cubic HfZrMoZn (space group F-43m, cubic), (1 1 0) surface, 7.0 Å film
functional: DFT (r2SCAN)
E_vac − EF: 4.32 eV